First-principles data

Q: What does transition-state theory on r2SCAN+rVV10 give for the ligand transfer O* + SOF2 → O-SOF* + F*, which hands F to a top Zn atom (originally bonded to 3 O) on wurtzite-type ZnO(10-10), clean surface (lateral cell area of 1.34 nm²) (remark: not checked against measurements)?
A: The log10 of the rate in s⁻¹ at which a free site reacts over the barrier with the gas at 1 Torr, 350 °C is 4.1, the log10 of the surface reaction rate constant in s⁻¹ at 150 °C, from the adsorbed state is 7.0, the log10 of the surface reaction rate constant in s⁻¹ at 250 °C, from the adsorbed state is 7.9 and the log10 of the surface reaction rate constant in s⁻¹ at 350 °C, from the adsorbed state is 8.6.

Q: What does r2SCAN give for oxygen interfacial diffusion at the coincidence-lattice interface of Mo(110) against N-terminated WC-type TaN(0001) (near-coincidence 15:14 cell, rotated through 0.4°, TaN layer under 1.4% and -0.7% in-plane strain) (remark: this method missed its lab check; an idealized interface; metastable, as the host can rebuild around the defect)?
A: The Em of interstitial O along [-111] is 2.24 eV and the Em of interstitial O along [1-12] is 1.92 eV.

Task: estimate the harmonic transition-state theory on r2SCAN+rVV10//rev-vdW-DF2 result for the reaction Al(CH3)2Cl* → Al(CH3)Cl* + CH3* on Al-terminated RuAl(100) precovered with 1.9 dmbd per nm² (1.61 nm² cell, dmbd: 2,3-dimethylbutadiene) (remark: the same calculation in rev-vdW-DF2 missed its lab check on clean surfaces' barriers; may be too fast, as any rise to the separated fragments isn't counted).
Answer: base-10 logarithm of the forward reaction rate constant in s⁻¹ at 200 °C 4.2, base-10 logarithm of the forward reaction rate constant in s⁻¹ at 300 °C 5.8, base-10 logarithm of the forward reaction rate constant in s⁻¹ at 400 °C 6.9 and decadic logarithm of the reactive sticking coefficient at 300 °C in the absence of blocking by the layer 0.0

Task: estimate the rev-vdW-DF2//r2SCAN+rVV10 result for the reaction WCl4* → WCl3* + Cl* (further dissociation; following WCl5 → WCl4* + Cl*; the grafted W is bonded to four Ta of the surface) on clean (110) surface of Ta (1.23 nm² slab cell) (remark: not checked against measurements; other bonds change too; the starting surface has a lower form).
Answer: reaction energy -1.67 eV

Task: estimate the RPBE on r2SCAN geometries result for vacancy-mediated migration of Rh in Ru₂Al₃ [#139] (on the Ru sublattice, in a pair with one Ru vacancy) (remark: not checked against measurements; an upper bound; activation energies built on it missed their lab check).
Answer: barrier to migration parallel to the (001) plane 2.99 eV, upper bound on the barrier to 3D long-range migration, Em 6.24 eV and highest saddle-point energy for solute jumps, relative to the most stable solute–vacancy pair 2.74 eV

Task: estimate the PW6B95-D3(BJ)//ωB97X-D3(BJ) result for the reaction TaBr₅(g) + Si₂Cl₆(g) → Ta(SiCl₃)Br₄(g) + SiBrCl₃(g) (remark: not checked against measurements).
Answer: activation enthalpy at 298 K relative to the separated reactants on the singlet surface 151.9 kJ mol⁻¹

Q: What does r2SCAN+rVV10 on rescaled rev-vdW-DF2 geometries give for Rh replacing one Si atom at a depth of 3.1 Å in Ni-terminated δ-Ni₂Si(100) (c > a > b cell setting) (remark: the same calculation in rev-vdW-DF2 missed its lab check on pure metals; a whole plane shifted sideways, so it may depend on the slab's size)?
A: The solute segregation energy (zero at the corresponding site 3.5 Å deep, negative where this site is more stable) is -0.07 eV.

Q: What does rev-vdW-DF2 give for the band of the rock of BH2 bonded to two Si (one mode per cell) at the reacting site after the step BH3(g) → BH2* + H* (at neighbouring atoms of two dimers in one row (bare Si and bare Si)) on otherwise H-covered Si(001)-2×1 (2.4 nm² cell) (remark: the product may have lower forms)?
A: The wave number (harmonic) is 581 cm-1.

Q: What does HSE06 on r2SCAN geometries give for Al on Cd's site at the perfect screw dislocation in CdTe [F-43m] (Burgers vector 1/2⟨110⟩, line along ⟨110⟩, core structure: shuffle set, in the middle of a six-membered ring, one defect per 18.5 Å of line) (remark: not checked against measurements)?
A: The ground-state charge of the core-segregated defect with EF at the middle of the band gap is 1 e and the ground-state charge of the defect in bulk material away from the dislocation, EF at the middle of the band gap is 1 e.

Q: What does PBE0-D3(BJ)/SMD//B3LYP-D4 give for H₃O⁺-promoted acid hydrolysis of the Si-Br bond of the halogen-etched Si model cluster Si(SiH₃)₃-Br in water (1 M etchant, 3 more waters treated explicitly, associative channel) (remark: this method missed its lab check; the change with temperature is unreliable; rough, as its top isn't a saddle; probably too high, as the hydronium must stay beside the bond)?
A: The base-10 logarithm of the per-bond Eyring rate in s⁻¹ at 80 °C and an etchant concentration of 1 mol L⁻¹ is -1.8 and the base-10 logarithm of the per-bond Eyring rate in s⁻¹ at 160 °C and an etchant concentration of 1 mol L⁻¹ is -1.0.

Task: estimate the RPBE//rev-vdW-DF2 result for *CH₃CH₂OH → *CH₃CH₂O + *H on CH₂CHCHCH₂*-precovered Ru(0001), 2.0 CH₂CHCHCH₂* nm⁻² (simulation cell of 1.02 nm² in the surface plane) (remark: not checked against measurements).
Answer: energy of reaction with all species adsorbed separately -0.49 eV

Task: estimate the PBEsol on HSE06 geometries result for Ru on the Al site in AlN (charge 0, spin 1/2, about C1 symmetry, nucleus: Al with 4 N at 1.84 to 1.89 Å, 3.21 Å from the atom with the most spin).
Answer: quadrupole coupling constant CQ(²⁷Al) -2.39 MHz and local spin population from Voronoi analysis 0.020 electrons

Task: estimate the r2SCAN result for an extra silver atom in fluorosilicate glass (SiOF) with F content of 7% (q = +1, ensemble mean over amorphous models, lowest-energy site in each) (remark: this method missed its lab check; the glass is a bond-switching model).
Answer: minimum interatomic distance to Ag 2.37 Å

Task: estimate the HSE06 result for near-interface oxygen vacancy in a-HfO₂/a-Al₂O₃ (at a depth of 3.0 Å in amorphous HfO₂ from interface 1, 3-fold coordinated by Hf) (remark: one site in one model; a metastable level; not converged with the cell's size; a lower structure may be missing; this method missed its lab check).
Answer: Fermi level above the amorphous HfO₂ VBM at which charge states +2 and +1 have equal formation energy 4.18 eV, E_CBM(a-HfO₂) − ε(+2/+1) 1.38 eV, Fermi level above the amorphous Al₂O₃ VBM at which charge states +2 and +1 have equal formation energy 4.34 eV and E_CBM(a-Al₂O₃) − ε(+2/+1) 1.10 eV

Task: estimate the collision-limit rate theory on PBE0-D3(BJ)//ωB97X-D3(BJ) result for the gas-phase ligand-exchange reaction NbH₃F₂ + AlH₃ → NbH₄F + AlH₂F (remark: not checked against measurements; no saddle was found, and the real rate may be far lower; the pair may be trapped as a complex).
Answer: log10 of an upper bound on the high-pressure-limit rate coefficient in cm³ molecule⁻¹ s⁻¹ at 100 °C -14.5, log10 of an upper bound on the high-pressure-limit rate coefficient in cm³ molecule⁻¹ s⁻¹ at 200 °C -13.1, log10 of an upper bound on the high-pressure-limit rate coefficient in cm³ molecule⁻¹ s⁻¹ at 300 °C -12.2 and log10 of an upper bound on the high-pressure-limit rate coefficient in cm³ molecule⁻¹ s⁻¹ at 400 °C -11.6

Task: estimate the HSE06 result for Hf on the Zr site complexed with interstitial O in monoclinic ZrO₂ [#14] (charge -1, spin 1/2, about C1 symmetry, nucleus: Hf with 7 O at 2.05 to 2.26 Å, part of the defect, 3.23 Å from the atom with the most spin) (remark: this charge is never the stable one; the isotropic part lacks core polarization).
Answer: smallest-magnitude principal value of the ¹⁷⁷Hf hyperfine tensor -10.1 MHz, intermediate-magnitude principal value of the ¹⁷⁷Hf hyperfine tensor -10.2 MHz and ¹⁷⁷Hf A-tensor eigenvalue of largest magnitude -11.3 MHz

Task: estimate the harmonic transition-state theory on r2SCAN+rVV10//rev-vdW-DF2 result for the reaction NH3* + F* → NH2* + HF* on Al/Cu-terminated θ-CuAl2(101) (remark: the same calculation in rev-vdW-DF2 missed its lab check on barriers; a lower minimum lies just before the saddle).
Answer: log10 k_fwd (s⁻¹ per site, unit coverages) at 200 °C -2.5, log10 k_fwd (s⁻¹ per site, unit coverages) at 300 °C 0.2 and log10 k_fwd (s⁻¹ per site, unit coverages) at 400 °C 2.0

Task: estimate the ωB97X-D3(BJ) result for an intermediate in the gas-phase ligand metathesis CoCl₂ + AlI₃ → CoClI + AlClI₂ (quartet, with both the old and the new bonds).
Answer: Co-Cl bond length (bond that breaks during the reaction) 2.45 Å, Co-Cl Mayer bond order (bond broken by the reaction) 0.42, Al-I bond length (bond that breaks during the reaction) 2.55 Å, Al-I Mayer bond order (bond broken by the reaction) 0.82, Co–I distance (bond formed in the reaction) 2.69 Å and Mayer bond order of the Co–I bond formed in the reaction 0.55

Q: What does r2SCAN ΔSCF give for the nearest metal to an H on metal at interstitial H (charge -1) in In-Ga-Zn oxide (amorphous, 1:2:1 metal atomic ratio) (remark: not checked against measurements; a learned potential made the glass; without the cell's charged background, about 0.2 eV higher per unit of positive charge; most sites include a lasting rearrangement of the glass; most sites probably have a lower form)?
A: The lowest Zn 2p binding energy shift among 12 Zn sites with respect to the Zn average in the defect-free film is -0.47 eV, the highest zinc 2p binding-energy shift among the 12 sites occupied by zinc, with that element's mean in the defect-free film taken as zero is 0.46 eV, the Zn 2p XPS binding energy shift from the zinc average of the defect-free film, mean of the 9 sites coordinated to 3 O and 1 H is 0.00 eV and the Zn 2p XPS binding energy shift from the zinc average of the defect-free film, mean of the 3 sites coordinated to 4 O and 1 H is -0.11 eV.

Q: What does DD-PBE0 on HSE06 geometries give for Mn on the Ga site complexed with a H interstitial in GaN (charge 0, spin 5/2, about C3v symmetry, nucleus: Ga with 4 N at 1.93 to 2.00 Å, 2.73 Å from the atom with the most spin, mean of 3 alike) (remark: the isotropic part lacks core polarization)?
A: The gallium-69 contact hyperfine constant is 2.03 MHz and the ⁶⁹Ga anisotropic hyperfine parameter b (A∥ = a + 2b) is 0.62 MHz.

Q: What does r2SCAN give for Mg on the B site complexed with Si on the B site in c-BN (charge state 0, C1 symmetry, close to Cs)?
A: The average Si–N bond length over 4 bonds to the defect Si is 1.672 Å and the total magnetic moment (spin contribution) is 0 μ_B.

Task: estimate the r2SCAN with a full core hole result for an O atom (neighbours Ga at 1.92 Å (which has 4 O), Ga at 1.97 Å (4 O), In at 2.18 Å (5 O); 2.51 Å from the defect) at an O vacancy (charge +2; the missing O was bonded to 1 In and 2 Ga; nearest metals Ga at 2.3 Å, In at 2.3 Å, Ga at 2.8 Å, Ga at 3.2 Å and Ga at 3.2 Å) in In-Ga-Zn oxide (amorphous, 1:3:2 metal atomic ratio) (broadened by 1 eV, energy scale aligned to the experimental peak of ZnO) (remark: such values missed their lab check; a learned potential made the glass).
Answer: O K-edge NEXAFS peak position (5th of 5) 542.4 eV

Task: estimate the RPBE//rev-vdW-DF2 result for N₂H₄* dissociation into NH₂NH* + H* on the Rh(211) surface at an acac coverage of 1.7 nm⁻² (1.78 nm² cell, acac: acetylacetonate) (remark: not checked against measurements).
Answer: energy of reaction with all species adsorbed separately -0.09 eV

Q: What does HSE06 give for a silicon monovacancy near the interface of SiO₂ with the (111) face of silicon (4.7 Å inside the Si as measured from interface 2, site with 4 bonds to Si, EF = 0 (VBM of Si), relative to elemental Si) (remark: one site in one model; not checked against measurements)?
A: The formation energy, charge state +1 is 3.70 eV, the formation energy, charge state 0 is 3.60 eV, the formation energy, charge state -1 is 4.45 eV and the formation energy, charge state -2 is 5.78 eV.

Q: What does optB88-vdW//rev-vdW-DF2 give for Al(CH3)3 adsorbed on Mo(110) precovered with 8.0 Cl per nm² (1.12 nm² cell) (remark: the same calculation in rev-vdW-DF2 missed its lab check on clean surfaces)?
A: The Ead (negative = bound) is -0.65 eV.

Q: What does r2SCAN+rVV10 give for H diffusion along the coincidence interface of Cu(111) with two sheets of graphene (12:13 interface supercell, layers twisted by 16.1°, graphene lattice strained -1.5% and -1.5%) (remark: the same calculation in r2SCAN missed its lab check; an idealized interface)?
A: The Em of interstitial H along [-101] is 0.19 eV and the Em of interstitial H along [1-21] is 0.19 eV.

Task: estimate the HSE06 on r2SCAN geometries result for a Zn atom (bonded to 4 O; 3.46 Å from the defect) at interstitial H (charge -1; as H on metal; nearest metals Ga at 1.8 Å, In at 1.9 Å, Ga at 2.6 Å, In at 2.8 Å and Zn at 3.5 Å) in InGaZnO₄ quenched into the amorphous state at 3 K ps⁻¹ (remark: such values missed their lab check; a learned potential made the glass; usually not the lowest form at this charge; includes a lasting rearrangement of the glass).
Answer: ⁶⁷Zn quadrupolar coupling constant C_Q -18.1 MHz

Task: estimate the PBEsol result for the band of the symmetric stretch of H bonded to B and Si (mixed with the antisymmetric stretch of H bonded to B and Si; one mode per cell) at the reacting site after the step B2H6(g) → BH3* + BH3(g) (at the two atoms of one dimer (bare Si and bare Si)) on otherwise H-terminated Si₀.₂₅Ge₀.₇₅(001)-(2×1) (lateral cell size 2.5 nm²) (remark: the product may have lower forms).
Answer: wave number (harmonic) 1622 cm-1

Q: What does HSE06 give for Mg on the Al site complexed with Zr on the Al site in α-Al₂O₃ (charge +1, spin 1/2, about C1 symmetry, nucleus: O with 4 Al at 1.89 to 2.07 Å, 2.37 Å from the atom with the most spin)?
A: The PAW-sphere p spin population of the atom is 0.257 electrons.

Q: What does r2SCAN+rVV10 give for a bilayer of GaSe-type Ga2SeTe (Se-Ga-Ga-Te from the bottom) in AbbA BaaB stacking (atomic planes listed from the bottom, A/B/C for anions and a/b/c for cations) (remark: not checked against measurements)?
A: The potential step (top vacuum minus bottom vacuum) is 686.2 mV and the areal density of electrons transferred from the bottom to the top layer is 0.95 ×10¹² cm⁻².

Task: estimate the HSE06 result for an Ar interstitial in rutile GeO₂ [#136] (remark: the carriers may be the host's own; a lower state may be missing; this method missed its lab check).
Answer: lower limit of the stable charge states 0.00 e

Q: What does ωB97X-D3(BJ) give for the product complex of the gas-phase ligand exchange Zr(N(CH3)2)4 + Si2H6 → ZrH(N(CH3)2)3 + CH3N(CH3)SiH2SiH3 (spin multiplicity 1)?
A: The Zr-N bond length (bond that breaks during the reaction) is 2.34 Å, the Zr-N Mayer bond order (bond broken by the reaction) is 0.34, the Si-H bond length (bond that breaks during the reaction) is 1.84 Å, the Si-H Mayer bond order (bond broken by the reaction) is 0.32, the Zr–H distance (bond formed in the reaction) is 1.99 Å and the Mayer bond order of the Zr–H bond formed in the reaction is 0.48.